DFT-r2SCAN run on InNi4Mn (No. 216) finished: intensity reflection coefficient at 450 nm = 57 %, intensity reflection coefficient at 550 nm = 58 %, intensity reflection coefficient at 633 nm = 61 %, intensity reflection coefficient at 650 nm = 61 %
r²SCAN+rVV10 run on Mg4Se3S (No. 31) finished: B_0 = 53 GPa
DFT-r2SCAN run on Tb2O5C (No. 63) finished: splitting of the top two valence bands = 0.08 eV
DFT-r2SCAN run on Ni3Sc8 (No. 12) finished: Sc 3d contribution to N(E_F) in states per eV per Sc atom = 0.69, Ni 3d contribution to N(E_F) in states per eV per Ni atom = 0.30
DFT-r2SCAN run on Mg2Rb2HF5 (No. 123) finished: computed band gap = 6.69 eV
r²SCAN+rVV10 run on Lu2O2ICl (No. 12) finished: main component V_zz of the EFG tensor at I = -9.43 ×10²¹ V/m², I quadrupolar asymmetry parameter η_Q = 0.10, absolute value of the nuclear quadrupole coupling constant of iodine = 157 MHz, highest NQR transition frequency for I = 47.0 MHz, main component V_zz of the EFG tensor at Cl = 3.31 ×10²¹ V/m², Cl quadrupolar asymmetry parameter η_Q = 0.73
DFT-r2SCAN run on americium oxybromide (AmOBr) (No. 129) finished: absolute value of the nuclear quadrupole coupling constant of bromine = 47.3 MHz, highest NQR transition frequency for Br = 23.6 MHz
DFT-HSE06 run on Au2CsF7 (No. 15) finished: computed band gap = 4.01 eV
DFT-r2SCAN run on Pd5GeBi (P4/mmm) finished: Pd 4d contribution to N(E_F) in states per eV per Pd atom = 0.28, Ge 4s contribution to N(E_F) in states per eV per Ge atom = 0.11, Ge 4p contribution to N(E_F) in states per eV per Ge atom = 0.17, Bi 6s contribution to N(E_F) in states per eV per Bi atom = 0.055, Bi 6p contribution to N(E_F) in states per eV per Bi atom = 0.73
DFT-HSE06 run on TiMnO4 (No. 13) finished: computed smallest direct gap = 3.09 eV
DFT-r2SCAN run on MnAsSe (No. 31) finished: G = 32.9 GPa, elastic modulus (E) = 83.6 GPa, lateral contraction ratio ν = 0.27, theoretical density = 5.63 g/cm³, bulk modulus of elasticity = 59.7 GPa, A^U = 0.22
DFT-r2SCAN run on SnCo2Y5 (No. 140) finished: net magnetic moment μ = 0.00 Bohr magnetons per atom
DFT-r2SCAN run on Pt4PdMo (No. 12) finished: ρλ product along the least favorable axis = 11.1 ×10⁻¹⁶ Ω m²
r²SCAN+rVV10 run on C12H8CdN8S2 (No. 2) finished: in-plane electron effective mass = 4.4 m0, electron DOS effective mass = 5.8 m0, electron effective density of states (Nc) at 300 K = 3.5e+20 per cm³, E_CB2 − E_CB1 = 0.37 eV, hole effective mass m_p* = 2.2 m0, effective hole mass in the layer plane = 1.7 m0
DFT-r2SCAN run on Ni3MgLa2As4 (No. 115) finished: formation energy from the elements = -0.92 eV atom⁻¹
r²SCAN with spin–orbit coupling run on MgPtTeO6 (P42nm) finished: valence-band spin splitting Δ_v = 69 meV, spin-splitting coefficient α_VB = 0.23 eV Å, spin splitting of the conduction band = 0.00 meV, linear spin-splitting coefficient of the conduction band = 0.17 eV Å